Calculated properties

harmonic transition-state theory on optB88-vdW//rev-vdW-DF2 predicts that the reaction Mo((CH3)3CN)2(N(CH3)2)2(NH3)* → Mo((CH3)3CN)2(N(CH3)2)2(NH2)* + H* on Mo/N-terminated β-Mo2N(001) (remark: the same calculation in rev-vdW-DF2 missed its lab check on barriers; the program warned about an electronic state; a much lower path may exist) has a log₁₀ of the forward rate constant k$_{f}$ (s⁻¹) at 200 °C of -10.2, a log₁₀ of the forward rate constant k$_{f}$ (s⁻¹) at 300 °C of -6.0 and a log₁₀ of the forward rate constant k$_{f}$ (s⁻¹) at 400 °C of -3.0.
harmonic transition-state theory on RPBE//rev-vdW-DF2 gives IrCl(CO)$_{3}$* dissociation into IrCl(CO)$_{2}$* and CO* on Zn-precovered Ir(111) (15.5 Zn/nm²) (cell cross-section 1.03 nm^2) (remark: it may split as it lands; the barrier may be too high, as the path starts above the reactants' lowest state; the path may rise further; only an estimate, as no saddle converged; may be too fast, as any rise to the separated fragments isn't counted; further bonds break past the saddle) a log₁₀ of the forward rate constant k$_{f}$ (s⁻¹) at 200 °C of 4.3, a log₁₀ of the forward rate constant k$_{f}$ (s⁻¹) at 300 °C of 5.8 and a log₁₀ of the forward rate constant k$_{f}$ (s⁻¹) at 400 °C of 6.8.
harmonic transition-state theory on RPBE//rev-vdW-DF2 predicts that the reaction Ni(tmeda)* → Ni* + tmeda* on Ni/Si-terminated NiSi(010) (axes b < a < c) (tmeda: tetramethylethylenediamine) has a log₁₀ of the forward rate constant k$_{f}$ (s⁻¹) at 200 °C of 8.7, a log₁₀ of the forward rate constant k$_{f}$ (s⁻¹) at 300 °C of 9.6, a log₁₀ of the forward rate constant k$_{f}$ (s⁻¹) at 400 °C of 10.2 and a log₁₀(k_−1/s⁻¹), reverse step, per site with θ = 1 for each reacting adsorbate, T = 300 °C of 13.1.
harmonic transition-state theory on optB88-vdW//rev-vdW-DF2 gives HCHO(ads) → CH$_{2}$(ads) + O(ads) on ε-TaN(10$\bar{1}$1) (N termination) (remark: the same calculation in rev-vdW-DF2 missed its lab check on barriers) a log₁₀ of the forward rate constant k$_{f}$ (s⁻¹) at 200 °C of 5.8, a log₁₀ of the forward rate constant k$_{f}$ (s⁻¹) at 300 °C of 7.1, a log₁₀ of the forward rate constant k$_{f}$ (s⁻¹) at 400 °C of 8.0, a log₁₀(k_−1/s⁻¹), reverse step, per site with θ = 1 for each reacting adsorbate, T = 300 °C of -6.7 and a log10 of the reaction probability per gas-surface collision at 300 °C of 0.0.
harmonic transition-state theory on rev-vdW-DF2 gives the reaction Ni(acac)* → Ni* + acac* on Si-terminated NiSi2(111) (acac: acetylacetonate) (remark: this method missed its lab check on barriers) a log₁₀ of the forward rate constant k$_{f}$ (s⁻¹) at 200 °C of 10.5, a log₁₀ of the forward rate constant k$_{f}$ (s⁻¹) at 300 °C of 11.0, a log₁₀ of the forward rate constant k$_{f}$ (s⁻¹) at 400 °C of 11.3 and a log₁₀(k_−1/s⁻¹), reverse step, per site with θ = 1 for each reacting adsorbate, T = 300 °C of 11.2.
harmonic transition-state theory on r2SCAN+rVV10//rev-vdW-DF2 gives the reaction Al(C2H5)(Cp)* → Al(C2H5)* + (Cp)* on Al/Sc-terminated Al3Sc(111) (remark: the same calculation in rev-vdW-DF2 missed its lab check on barriers) a log₁₀ of the forward rate constant k$_{f}$ (s⁻¹) at 200 °C of 11.0, a log₁₀ of the forward rate constant k$_{f}$ (s⁻¹) at 300 °C of 11.2, a log₁₀ of the forward rate constant k$_{f}$ (s⁻¹) at 400 °C of 11.4 and a log₁₀(k_−1/s⁻¹), reverse step, per site with θ = 1 for each reacting adsorbate, T = 300 °C of 3.0.
harmonic transition-state theory on optB88-vdW//rev-vdW-DF2 predicts that the bond-breaking step SiH$_{3}$SiH$_{2}$SiH$_{2}$* → SiH$_{3}$SiH$_{2}$* + SiH$_{2}$* on the Mo/Si-terminated (110) slab of tetragonal MoSi$_{2}$ (remark: the same calculation in rev-vdW-DF2 missed its lab check on barriers; a bond is so stretched that an adsorbate may be little more than its pieces) has a log₁₀ of the forward rate constant k$_{f}$ (s⁻¹) at 200 °C of 9.0, a log₁₀ of the forward rate constant k$_{f}$ (s⁻¹) at 300 °C of 9.7 and a log₁₀ of the forward rate constant k$_{f}$ (s⁻¹) at 400 °C of 10.2.
harmonic transition-state theory on rev-vdW-DF2 gives decomposition of adsorbed CHCHCCCH to adsorbed C$_{2}$H$_{2}$ and adsorbed CHCC on Co/Si-terminated CoSi$_{2}$(110) (remark: this method missed its lab check on barriers; the surface itself rearranges) a log₁₀ of the forward rate constant k$_{f}$ (s⁻¹) at 200 °C of -2.1, a log₁₀ of the forward rate constant k$_{f}$ (s⁻¹) at 300 °C of 0.7 and a log₁₀ of the forward rate constant k$_{f}$ (s⁻¹) at 400 °C of 2.6.